DFT results

Formula; Space group; System; Theory; Remark; Result
isolated neutral Y–Au diatomic system; -; b = 0 trajectory on the lowest electronic state found, as a function of relative translational energy; scalar-relativistic LDA; not checked against measurements; "closest-approach distance at 1000 eV 0.721 angstrom; closest-approach distance at 3000 eV 0.526 angstrom"
gaseous Mo(CO)5(PMe3)⁺; -; doublet, cation of: pentacarbonyl(trimethylphosphine)molybdenum; ωB97X-D3(BJ); -; "net atomic charge of molybdenum in the Hirshfeld scheme 0.26 e; minimum Hirshfeld charge on a single CO ligand 0.06 e; maximum Hirshfeld ligand charge q_max(CO) 0.09 e; Hirshfeld charge on the trimethylphosphine ligand 0.42 e; Hirshfeld spin population on the Mo atom 0.69; lowest CO ligand spin population (Hirshfeld) 0.05"
hydrogen-terminated germanium (100)-(2×1) with one hydrogen atom at each end of every dimer; -; "band of the symmetric N-C stretch of CH3 bonded to N (mixed with the rock of CH3 bonded to N; one mode per cell) at the reacting site after the step Ge-H* + SiMe3(NMe2) → Ge-NMe2* + SiHMe3, computational cell 1.3 nm² in area"; r2SCAN+rVV10; the product may have lower forms; "d_avg of the bonds involved in the stretching mode 1.453 angstrom; interatomic force constant along the bond axis, from the Cartesian Hessian 20.1 eV/Å²; contrib. of named motion to band 55 %"
PtAl; P213; freestanding (100) thin film (t = 1.71 nm), 14 atomic layers, both surfaces Al/Pt-terminated and cut 0.92 Å above the next Al/Pt plane, T = 300 K, transport along the higher-conductivity in-plane <100> direction; RPBE on rescaled r2SCAN geometries; not checked against measurements; "ballistic electrical conductance per unit transverse length 5.43 G₀/nm; ballistic Landauer conductance per cross-sectional area G/A 0.243 ×10¹⁵ S/m²; bulk-normalized ballistic conductance per area 1.05; conductivity normalised by its bulk value at the same constant τ 1.10"
substitutional Ga on the S site in freestanding 2H-MoS2 monolayer; -; -; HSE06 hybrid DFT; such sites, shapes and spins missed their lab check; "total magnetic moment (spin only) in charge state +1 0.0 Bohr magnetons; shortest Ga–S interatomic distance at charge +1 3.00 angstrom; Bader charge of Ga for the defect in charge state +1 0.61 e; total magnetic moment (spin only) in charge state 0 1 Bohr magnetons; shortest Ga–Mo interatomic distance at charge 0 3.24 angstrom; Bader charge of Ga for the defect in charge state 0 0.50 e"
gas-phase reaction Fe(dmp)2 → Fe(dmp) + dmp; -; dmp: 3-dimethylaminopropyl; a collision-limit estimate on ωB97M-V//PBE0-D3(BJ); "not checked against measurements; a ground state's spin is unsure; spin-contaminated"; "upper limit of log10 k∞ (k∞ in s⁻¹) at 200 °C -14.7; upper limit of log10 k∞ (k∞ in s⁻¹) at 300 °C -8.3; upper limit of log10 k∞ (k∞ in s⁻¹) at 400 °C -3.9"
CuAu-I ordered InGaAs2; P-4m2; Pt on Ga's site, net spin 1 μB at charge 0 and 0 μB at charge -1; DD-r2SCAN; such barriers missed their lab check, and real ones can be far lower; "Eb,n (classical, CC diagram, q = 0 before capture) 0.00 eV; Marcus barrier for electron capture in charge state 0 0.00 eV; Eb (Marcus), hole capture, q = -1 0.27 eV"
gaseous Pd(PF3)⁻; -; doublet, anion of: (trifluorophosphine)palladium; ωB97X-D3(BJ); -; "net atomic charge of palladium in the Hirshfeld scheme -0.32 e; Hirshfeld partial charge on PF₃ -0.68 e; Hirshfeld spin population on the Pd atom 0.72; Hirshfeld spin population on the trifluorophosphine ligand 0.28"
dicobalt hexacarbonyl tert-butylacetylene adsorbed on Si(100)-(2×1), with one H on each dimer atom; -; molecular adsorption, coverage 0.42 nm⁻²; r2SCAN+rVV10; -; "adsorbate net charge from Bader analysis -0.04 e; change in vacuum level on adsorption 0.17 eV"
N_O defect in a-In-Ga-Zn-O with a cation ratio of In:Ga:Zn = 1:4:1; -; -; HSE06 hybrid DFT; "a learned potential made the glass; not checked against measurements, and a related check on crystals missed"; "standard deviation over sites of the Fermi level at which charge states +1 and -1 have equal formation energy 0.26 eV; std. dev. among sites of the +1/-1 transition energy level w.r.t. the VBM 0.19 eV"
an adlayer of OH on Al/Rh-terminated RhAl(110); -; 1.01 nm² cell; r2SCAN+rVV10//rev-vdW-DF2; "not checked against measurements; the surface itself rearranges"; "ΔEf per adsorbate at 9.9 nm^-2 vs. H2O(g) and H2(g), mean -0.77 eV; ΔEf per adsorbate at 11.9 nm^-2 vs. H2O(g) and H2(g), mean -0.77 eV; ΔEf per adsorbate at 13.8 nm^-2 vs. H2O(g) and H2(g), mean -0.76 eV"
β-Si3N4(0001) with 6.0 NH2/nm² and 6.0 NH/nm²; -; band of the scissor of NH2 bonded to Si (one mode per cell) at the reacting site before the step N-H* + SiH2I2 → N-SiH2I* + HI, computational cell 1.5 nm² in area; rev-vdW-DF2; not checked against measurements; infrared intensity I⊥ (per cell, field perpendicular to the surface plane) 28 km/mol
zirconium disilicide (ZrSi2); Cmcm; Zr(i), in an interstitial hole (non-split), lowest formation energy among the sites found; r2SCAN + dilute-defect thermodynamics; not checked against measurements; "effective formation energy at 300 °C in the stoichiometric crystal 6.26 eV; effective formation energy at 300 °C with 0.2 at.% excess Si 7.37 eV; effective formation energy at 300 °C with 0.2 at.% excess Zr 4.07 eV"
bond cleavage in gaseous NbFCl⁻ yielding NbCl⁻ and a neutral F atom; -; -; ωB97M-V//ωB97X-D3(BJ); "not checked against measurements; a ground state's spin is unsure"; E_diss at 0 K 6.68 eV
gas-phase ion-pair formation e⁻ + GeCl(NMe2) → Ge(NMe2)⁺ + Cl⁻ + e⁻; -; -; ωB97M-V//ωB97X-D3(BJ); not checked against measurements; thermochemical onset at 0 K 7.03 eV
amorphous 3:1:2 indium-gallium-zinc oxide; -; "Ga atom (bonded to 4 O; 3.00 Å from the defect) at interstitial H (charge +1; as a hydroxyl; nearest metals In at 2.6 Å, In at 2.7 Å, In at 2.7 Å, Zn at 2.9 Å and Ga at 3.0 Å)"; r2SCAN meta-GGA; "such values missed their lab check; a learned potential made the glass; the structure isn't a minimum in HSE06"; "C_Q (e²qQ/h) of ⁷¹Ga -12.2 MHz; asymmetry ηQ of the quadrupole coupling tensor 0.67"
interstitial O in an Ru(0001)-electroded amorphous SiO2 stack with an areal O excess of 1.1 nm⁻²; -; 1.2 Å from the outermost electrode layer at interface 1, areal density 10.5×10¹³ cm⁻²; r2SCAN meta-GGA; "one site in one model; only metastable here"; "defect-induced gain in Bader electrons of the electrode -0.90; Bader charge of the O atom -0.91 e; shortest interatomic distance from the O atom to a bonded neighbor, Ru 1.98 angstrom"
gaseous Co(OMe)2; -; name: dimethoxocobalt; ωB97M-V//ωB97X-D3(BJ); -; GS spin multiplicity 4
OH-terminated amorphous SiO2 (4.1 OH nm⁻²); -; "reaction [C5H9O2]* + Ru(EtCp)2 → EtCp* + [C5H9O2]Ru(EtCp) (Ru(EtCp)2 = bis(ethylcyclopentadienyl)ruthenium) at a full inhibitor layer of pivalic acid (bound by tBuCOOH + OH* → C5H9O2* + H2O; 2.8 per nm²), less one molecule per cell,, 1.45 nm² of surface per supercell"; HSE06-D3(BJ)//r2SCAN+rVV10; "not checked against measurements; from a constrained structure, not a true saddle; one patch of a glass that a learned potential made; the slab has a lower form"; "transition-state energy relative to the separated reactants 4.40 eV; surface reaction barrier starting from the adsorbed state 5.42 eV"
CH2CHCHCCCH2* on Al/Ir-terminated IrAl(110); -; -; rev-vdW-DF2; this method missed its lab check on binding energies; "harmonic Gibbs free energy of adsorption at 10 Pa and 200 °C -1.83 eV; harmonic Gibbs free energy of adsorption at 10 Pa and 300 °C -1.50 eV; harmonic Gibbs free energy of adsorption at 10 Pa and 400 °C -1.16 eV"
Cl-loss channel forming Fe(CO)⁻ in DEA to gaseous FeCl(CO); -; -; ωB97M-V//ωB97X-D3(BJ); "not checked against measurements; spin-contaminated"; thermochemical onset at 0 K 4.01 eV
m-zirconium dioxide; -; Al(Zr), using elemental reference phases for the atomic chemical potentials; HSE06 hybrid DFT; "a hybrid suits this metal reservoir poorly; not checked against measurements"; "formation energy ΔEf with the Fermi level at the center of the bandgap 3.84 eV; ground-state defect charge for EF − EV = Eg/2 -1 e; E_f(q = +1, EF = E_VBM) 3.81 eV; E_f(q = -1, EF = E_VBM) 6.48 eV"
Al(N(CH3)2)2(CH3) adsorbed on Al-terminated Al3Ti(110); -; -; optB88-vdW//rev-vdW-DF2; the same calculation in rev-vdW-DF2 missed its lab check on binding energies; "harmonic Gibbs free energy of adsorption at 10 Pa and 200 °C -0.99 eV; harmonic Gibbs free energy of adsorption at 10 Pa and 300 °C -0.66 eV; harmonic Gibbs free energy of adsorption at 10 Pa and 400 °C -0.33 eV"
thermal ALD of Mo on Mo(110) from MoO2Cl2, then NH3; -; doses: 10 Pa for 2 s then 100 Pa for 10 s, with 5 s purges; a mean-field microkinetic model on RPBE//rev-vdW-DF2 (worse than guessing on published processes); "this model missed its lab check; saturation is unsure, as dense layers rebuild the surface; no growth of Mo; that may be false, as this functional puts deposition too far uphill"; "net number of Mo atoms deposited per unit area per cycle at 100 °C 0.00 atoms/nm²; net number of Mo atoms deposited per unit area per cycle at 200 °C 0.00 atoms/nm²; net number of Mo atoms deposited per unit area per cycle at 300 °C 0.00 atoms/nm²; net number of Mo atoms deposited per unit area per cycle at 400 °C 0.00 atoms/nm²"
zinc oxide (ZnO); -; V(O)-V(O) complex, charge +1, spin 1/2, about C1 symmetry, nucleus: O with 4 Zn at 1.94 to 1.99 Å, 1.94 Å from the atom with the most spin, mean of 2 alike; PBEsol on HSE06 geometries; this charge is never the stable one; "¹⁷O isotropic hyperfine coupling constant -17.9 MHz; electron–nuclear dipolar coupling constant T for ¹⁷O (A∥ = A_iso + 2T) -3.87 MHz; ¹⁷O quadrupolar coupling constant CQ -0.96 MHz; atomic spin population (Voronoi partitioning) 0.027 electrons"
PO* on Ni/Si-terminated NiSi(111); -; -; optB88-vdW//rev-vdW-DF2; the same calculation in rev-vdW-DF2 missed its lab check; reaction energy to form it from the gases H2O, PH3 and H2 -1.81 eV
isolated neutral Si–Sr diatomic system; -; in the lowest electronic state located; scalar-relativistic r2SCAN; -; "highest occupied orbital eigenvalue εH at 0.2 Å -2.49 eV; highest occupied orbital eigenvalue εH at 0.25 Å -5.15 eV; highest occupied orbital eigenvalue εH at 0.3 Å -4.75 eV; highest occupied orbital eigenvalue εH at 0.35 Å -4.76 eV; highest occupied orbital eigenvalue εH at 0.4 Å -4.51 eV; highest occupied orbital eigenvalue εH at 0.45 Å -3.65 eV"
Mo-doped (10-13)[1-210] symmetric tilt grain boundary in hcp Ru; -; Ru-site substitution, solute areal density 1.5 nm⁻²; PBEsol + Landauer transport; "the same calculation in r2SCAN missed its lab check on pure metals' clean boundaries; may not be converged"; "excess specific resistance relative to the clean boundary 0.029 fΩ m²; RA 0.349 fΩ m²; mean probability of electron backscattering at the interface 37.9 %; area-normalised Landauer conductance, G/A 1.087 ×10¹⁵ S/m²"
interstitial H in amorphous In2O3; -; -; DD-PBE0; "a learned potential made the glass; not checked against measurements; in r2SCAN it would probably ionise first at some sites; a larger cell would probably lower r2SCAN's barrier at some sites"; SD over sites of the lowest one-hop barrier, H moving among the metal atoms, q = -1 0.46 eV
gas-phase dissociation Ru(dmbd)(CO) → Ru(CO) + dmbd; -; dmbd: 2,3-dimethylbutadiene; r2SCAN-D4//ωB97X-D3(BJ); not checked against measurements; BDE(0 K) 2.75 eV
amorphous InZnO_x (In/Zn = 2/1); -; "O atom (bonded to 1 In and 3 Zn; 3.89 Å from the defect) at an O vacancy (charge +2; the missing O was bonded to 1 In and 3 Zn; nearest metals Zn at 2.0 Å, Zn at 2.0 Å, Zn at 2.3 Å, In at 2.7 Å and In at 3.3 Å)"; r2SCAN meta-GGA; "such values missed their lab check; a learned potential made the glass"; "¹⁷O NMR quadrupolar coupling parameter C_Q -1.10 MHz; asymmetry ηQ of the quadrupole coupling tensor 0.68"
[Mg(C2H3O2)(H2O)5]⁺(aq); -; "octahedral, singlet, ligand bound by 1 carboxyl O; ligand, in any protonation state: acetate"; B3LYP-D4/C-PCM with no outer waters; -; "r(O–H) for the most positive H 0.970 angstrom; zero point energy EZP 450.9 kJ mol⁻¹; number of atoms coordinated to Mg 6"